First-principles data

crystal; symmetry; method; result
monoclinic NiPdSi2; P21/m; r2SCAN; "density 6.86 g/cm³; energy above competing phases 38 meV/atom; cohesive energy 4.99 eV/atom; states at Fermi level 0.32 per eV per atom"
orthorhombic V16Se15Cl; Fmm2; r2SCAN; "density 5.72 g/cm³; energy above competing phases 59 meV/atom; cohesive energy 4.58 eV/atom"
rhombohedral ErZr2Fe9; R-3m; r2SCAN; "density 8.08 g/cm³; energy above competing phases -5 meV/atom; states at Fermi level 0.49 per eV per atom"
Cu16NiFe7Sn8Se32; Cm; r2SCAN; "density 5.60 g/cm³; energy above competing phases 28 meV/atom; cohesive energy 3.58 eV/atom"
orthorhombic BiWO4; Cmcm; r²SCAN+rVV10; "density 9.39 g/cm³; cohesive energy 5.65 eV/atom; states at Fermi level 0.19 per eV per atom"
orthorhombic Y2CoC; Cmcm; r2SCAN; "density 5.46 g/cm³; energy above competing phases 165 meV/atom; cohesive energy 5.32 eV/atom; states at Fermi level 0.63 per eV per atom"
triclinic Y15Ag16BiSe32; P1; HSE06; "density 5.98 g/cm³; energy above competing phases 8 meV/atom"
tetragonal Sr2GaNbO6; I4/m; r²SCAN+rVV10; "density 5.93 g/cm³; cohesive energy 6.13 eV/atom"
tetragonal ordered Mg0.5Hg0.5S; I-42d; r2SCAN; "density 4.95 g/cm³; energy above competing phases 36 meV/atom; cohesive energy 2.94 eV/atom"
Sc2(SeO3)(SeO4)(TeO3); P21/c; r²SCAN+rVV10; "density 4.11 g/cm³; energy above competing phases 32 meV/atom; cohesive energy 4.92 eV/atom"
orthorhombic NbCoGe; Pnma; PBEsol; "density 9.05 g/cm³; energy above competing phases 31 meV/atom; states at Fermi level 0.29 per eV per atom"
orthorhombic Sc3Te2S; Immm; r2SCAN; "density 5.10 g/cm³; energy above competing phases 91 meV/atom; cohesive energy 4.79 eV/atom; states at Fermi level 0.61 per eV per atom"